Computed values

YZrSb (space group I4/mmm); HSE03; D(E) averaged from about 0.4 eV below to about 0.4 eV above EF: 0.852 states/eV per atom
Mg4Rh2IrAu (space group C2/m, No. 12); PBEsol; D(E) averaged from about 0.4 eV below to about 0.4 eV above EF: 0.399 states/eV per atom
ScRuNiSi2 (space group I-4m2, No. 119), neutral Ni monovacancy (V_Ni), 25-atom cell; LDA; D(E) averaged from about 0.4 eV below to about 0.4 eV above EF: 0.546 states/eV per atom
CoTeS2 (space group R-3m); MS-PBEl; D(E) averaged from about 0.4 eV below to about 0.4 eV above EF: 0.385 states/eV per atom